HSE06+D3(BJ) gives an O vacancy in the near-interface region of amorphous Al2O3 on a single MoS2 layer (within a-Al2O3, 3.7 Å beyond interface 1, first shell of 3 Al) (remark: one site in one model; one charge is only metastable; includes a wider rearrangement of the stack; the defect moves or rebonds away from this site; not converged with the cell's size; a lower structure may be missing; this method missed its lab check; includes rebonding) a ΔQ (+2/0) of 15.0 amu^½ Å.

hybrid DFT (HSE06) gives a Si atom occupying a Hf lattice site neighboring a missing O atom in monoclinic HfO2 (O sublattice position coordinated by 3 Hf atoms, mean separation 2.08 Å, total spin magnetization 1 μB (charge state +1), 0 μB (charge state 0), metastable state of the +1 defect) (remark: one charge is never the lowest (negative U)) a ΔQ (+1/0) of 3.51 amu^½ Å and a largest single-atom relaxation between charge states +1 and 0 of 0.38 angstrom.

DD-r2SCAN gives Au on Hf's site in HfZrO4 (space group Pc) (net spin 1 μB at charge -4 and 0 μB at charge -5, in a metastable form at charge -4) (remark: one charge is never the lowest (negative U); it has rearranged away from the named sites; an unsure charge correction) a ΔQ (-4/-5) of 4.13 amu^½ Å and a largest single-atom relaxation between charge states -4 and -5 of 0.24 angstrom.

HISS predicts that a Ti atom occupying an Al lattice site in wurtzite AlN (space group P63mc) (net magnetization 0 μB (q = +1), 1 μB (q = 0)) has a ΔQ (+1/0) of 1.03 amu^½ Å and a largest single-atom relaxation between charge states +1 and 0 of 0.10 angstrom.

hybrid DFT (HSE06) gives an Al atom occupying a Si lattice site neighboring an Al atom occupying a Si lattice site in 4H-SiC (space group P63mc) (hh configuration (hexagonal Si site + hexagonal Si site), total magnetic moment 1 μB for q = -1 and 0 μB for q = -2) (remark: the pair isn't bound at some charges) a ΔQ (-1/-2) of 0.74 amu^½ Å and a largest single-atom relaxation between charge states -1 and -2 of 0.06 angstrom.

hybrid DFT (HSE06) predicts that Bi on Si's site next to interstitial C in diamond cubic Si (space group Fd-3m) (net spin 1 μB at charge 0 and 0 μB at charge -1) has a ΔQ (0/-1) of 1.07 amu^½ Å and a largest single-atom relaxation between charge states 0 and -1 of 0.10 angstrom.

HISS gives Sn on Y's site in cubic Y2O3 (space group Ia-3) (on the Y site with 6 O neighbours at a mean 2.28 Å, net spin 1 μB at charge 0 and 0 μB at charge -1) (remark: one charge is never the lowest (negative U)) a ΔQ (0/-1) of 2.74 amu^½ Å and a largest single-atom relaxation between charge states 0 and -1 of 0.29 angstrom.

hybrid DFT (HSE06) gives a Mo atom occupying a Ti lattice site in tetragonal SrTiO3 (space group I4/mcm) (net magnetization 2 μB (q = 0), 3 μB (q = -1)) (remark: depends on the cell's size; may include a distortion of the host itself) a ΔQ (0/-1) of 1.54 amu^½ Å and a largest single-atom relaxation between charge states 0 and -1 of 0.08 angstrom.

hybrid DFT (HSE06) predicts that an O interstitial in B1 MgO (net magnetization 0 μB (q = 0), 1 μB (q = -1)) (remark: one charge is never the lowest (negative U)) has a ΔQ (0/-1) of 1.92 amu^½ Å and a largest single-atom relaxation between charge states 0 and -1 of 0.24 angstrom.

hybrid DFT (HSE06) gives a C atom occupying an O lattice site neighboring a missing O atom in sapphire (Al2O3) (spin-polarized, total moment 0 μB at charge state +2 and 1 μB at charge state +1, not the lowest-energy structure but a metastable one at charge state +1) (remark: it has rearranged away from the named sites) a ΔQ (+2/+1) of 3.15 amu^½ Å and a largest single-atom relaxation between charge states +2 and +1 of 0.58 angstrom.

hybrid DFT (HSE06) predicts that a missing P atom in cubic GaP (net magnetization 1 μB (q = +2), 0 μB (q = +1)) (remark: one charge is never the lowest (negative U)) has a ΔQ (+2/+1) of 7.43 amu^½ Å and a largest single-atom relaxation between charge states +2 and +1 of 0.59 angstrom.

hybrid DFT (HSE06) predicts that interstitial hydrogen close to the interface of m-HfO2(001) with amorphous SiO2 (on the a-SiO2 side, 0.2 Å from interface 2, bonds: 1 O at charge +2, 1 Hf and 1 Si at charge -1) (remark: one site in one model; this method missed its lab check; includes rebonding) has a ΔQ (+1/-1) of 11.8 amu^½ Å.

hybrid DFT (HSE06) predicts that Pd on Ga's site in zinc-blende GaAs (space group F-43m) (net spin 2 μB at charge -1 and 1 μB at charge -2) (remark: the spin is unsure) has a ΔQ (-1/-2) of 3.20 amu^½ Å and a largest single-atom relaxation between charge states -1 and -2 of 0.12 angstrom.

hybrid DFT (HSE06) predicts that a Co atom occupying a La lattice site in A-type La2O3 (net magnetization 4 μB (q = 0), 3 μB (q = -1)) has a ΔQ (0/-1) of 2.47 amu^½ Å and a largest single-atom relaxation between charge states 0 and -1 of 0.16 angstrom.

hybrid DFT (HSE06) gives interstitial O near the a-HfO2/a-InGaZn4O7 interface (2.4 Å deep in the a-HfO2 layer measured from interface 1, with bonds to 3 Hf and 1 O when charged +2, and to 4 Hf when charged -2) (remark: one site in one model; one charge is only metastable; includes a wider rearrangement of the stack; the defect moves or rebonds away from this site; not converged with the cell's size; this method missed its lab check; includes rebonding) a ΔQ (0/-1) of 24.4 amu^½ Å.

DFT (r2SCAN) predicts that Mg on Ga's site next to a vacancy of Ga in beta-Ga2O3 (space group C2/m) (on the Ga site with 4 O neighbours at a mean 1.84 Å and the Ga site with 4 O neighbours at a mean 1.84 Å, net spin 1 μB at charge +1 and 2 μB at charge 0, in a metastable form at charge 0) (remark: the same atoms are lower as another defect; one charge is never the lowest (negative U); the pair isn't bound at some charges) has a ΔQ (+1/0) of 3.63 amu^½ Å and a largest single-atom relaxation between charge states +1 and 0 of 0.53 angstrom.

DFT (r2SCAN) gives a Fe atom occupying a Ga lattice site neighboring interstitial F in wurtzite GaN (net magnetization 4 μB (q = 0), 5 μB (q = -1)) (remark: the same atoms are lower as another defect) a ΔQ (0/-1) of 1.24 amu^½ Å and a largest single-atom relaxation between charge states 0 and -1 of 0.14 angstrom.

hybrid DFT (HSE06) predicts that an Al atom occupying a Ge lattice site in α-quartz GeO2 (space group P3121) (spin-polarized, total moment 2 μB at charge state +1 and 1 μB at charge state 0, not the lowest-energy structure but a metastable one at charge state 0) has a ΔQ (+1/0) of 2.78 amu^½ Å and a largest single-atom relaxation between charge states +1 and 0 of 0.19 angstrom.

DFT (r2SCAN) predicts that Fe on Al's site in rhombohedral LaAlO3 (space group R-3c) (net spin 4 μB at charge +1 and 5 μB at charge 0) has a ΔQ (+1/0) of 1.96 amu^½ Å and a largest single-atom relaxation between charge states +1 and 0 of 0.12 angstrom.

HISS predicts that a C atom occupying an O lattice site neighboring a missing O atom in α-quartz SiO2 (space group P3221) (spin-polarized, total moment 1 μB at charge state +3 and 0 μB at charge state +2, not the lowest-energy structure but a metastable one at charge state +2) (remark: one charge is never the lowest (negative U); a lower electronic state was found; the pair isn't bound at some charges; an unsure charge correction) has a ΔQ (+3/+2) of 11.08 amu^½ Å and a largest single-atom relaxation between charge states +3 and +2 of 1.03 angstrom.

hybrid DFT (HSE06) gives Hf on In's site next to a vacancy of Ga in InGaZnO4 (space group P2/m) (with its cations ordered, on the In site with 6 O neighbours at a mean 2.19 Å, net spin 3 μB at charge +3 and 2 μB at charge +2) (remark: the same atoms are lower as another defect; the spin is unsure) a ΔQ (+3/+2) of 3.54 amu^½ Å and a largest single-atom relaxation between charge states +3 and +2 of 0.26 angstrom.

DFT (r2SCAN) predicts that a substitutional As dopant neighboring a substitutional P dopant in diamond-cubic Ge (space group Fd-3m) (net magnetization 0 μB (q = +2), 1 μB (q = +1)) (remark: the pair isn't bound at some charges) has a ΔQ (+2/+1) of 2.97 amu^½ Å and a largest single-atom relaxation between charge states +2 and +1 of 0.21 angstrom.

hybrid DFT (HSE06) gives interstitial O near the interface of Al2O3 on cation-terminated In0.5Ga0.5As(001) (0.7 Å into the In0.5Ga0.5As from interface 2, the lower cation-terminated (001) face of In0.5Ga0.5As against Al2O3, bonded to 1 Al + 1 Ga + 1 In at charge 0, bonded to 1 Al + 1 Ga at charge -2) (remark: one site in one model; one charge is only metastable; the defect moves or rebonds away from this site; not converged with the cell's size; this method missed its lab check; includes rebonding) a ΔQ (0/-2) of 23.1 amu^½ Å.

HISS gives an Y atom occupying a Zr lattice site in monoclinic ZrO2 (space group P21/c) (net magnetization 1 μB (q = 0), 0 μB (q = -1)) (remark: the same atoms are lower as another defect) a ΔQ (0/-1) of 2.85 amu^½ Å and a largest single-atom relaxation between charge states 0 and -1 of 0.19 angstrom.

DFT (r2SCAN) gives Mg on C's site next to a vacancy of C in C (space group Fd-3m) (net spin 0 μB at charge 0 and 1 μB at charge -1, in a metastable form at charge -1) (remark: may be a broken-symmetry spin state) a ΔQ (0/-1) of 0.38 amu^½ Å and a largest single-atom relaxation between charge states 0 and -1 of 0.04 angstrom.

DD-r2SCAN predicts that a Si antisite on the N site neighboring interstitial H in β-Si3N4 (space group P63/m) (N sublattice position coordinated by 3 Si atoms, mean separation 1.73 Å, total spin magnetization 0 μB (charge state +2), 1 μB (charge state +1), metastable state of the +1 defect) (remark: one charge is never the lowest (negative U); the pair isn't bound at some charges) has a ΔQ (+2/+1) of 2.26 amu^½ Å and a largest single-atom relaxation between charge states +2 and +1 of 0.34 angstrom.

HISS predicts that a Cu atom occupying a Si lattice site in Si2N2O (space group Cmc21) (net magnetization 4 μB (q = +1), 3 μB (q = 0)) has a ΔQ (+1/0) of 1.44 amu^½ Å and a largest single-atom relaxation between charge states +1 and 0 of 0.18 angstrom.

hybrid DFT (HSE06) predicts that V_N near the Si3N4/Si(111) interface (within a-Si3N4, 1.2 Å beyond interface 1, first shell of 3 Si) (remark: one site in one model; the defect moves or rebonds away from this site; this method missed its lab check; includes rebonding) has a ΔQ (+1/-1) of 11.2 amu^½ Å.

hybrid DFT (HSE06) gives a Sb atom occupying a B lattice site in cubic BAs (space group F-43m) (net magnetization 1 μB (q = +1), 0 μB (q = 0)) a ΔQ (+1/0) of 5.17 amu^½ Å and a largest single-atom relaxation between charge states +1 and 0 of 0.45 angstrom.

DD-r2SCAN gives Ir on In's site in bixbyite In2O3 (space group Ia-3) (on the In site with 6 O neighbours at a mean 2.18 Å, net spin 1 μB at charge +1 and 0 μB at charge 0) a ΔQ (+1/0) of 1.38 amu^½ Å and a largest single-atom relaxation between charge states +1 and 0 of 0.10 angstrom.

hybrid DFT (HSE06) predicts that the Si-site vacancy in the interface region of SiO2 on a 4H-SiC(1-100) substrate (in 4H-SiC, d = 3.8 Å from interface 2, site CN = 4 (C)) (remark: one site in one model; the defect moves or rebonds away from this site; this method missed its lab check; includes rebonding) has a ΔQ (0/-2) of 10.0 amu^½ Å.

hybrid DFT (HSE06) gives Ga on Si's site near the interface of amorphous SiO2 on amorphous InGaZnO4 (model 2) (2.8 Å into the amorphous SiO2 from interface 1, at a site bonded to 4 O) (remark: one site in one model; involves a charge at which the stack's own anions bond to each other; this method missed its lab check; includes rebonding) a ΔQ (+1/-1) of 12.3 amu^½ Å.